{"formula": "orthorhombic MgO5Si2", "sg": "No. 63", "xc": "rigid-ion Morse (force field)", "remark": "doubtful: it relaxed to a cell whose proportions differ from the given one's by over 8%", "Voigt–Reuss–Hill shear modulus [GPa]": 71.78, "VRH-averaged elastic modulus E [GPa]": 186.0, "Poisson's ratio (Voigt–Reuss–Hill average)": 0.295, "speed of sound (longitudinal, polycrystalline) [km/s]": 8.640, "polycrystalline shear wave velocity [km/s]": 4.657, "Debye temperature from elastic wave velocities [K]": 716.9}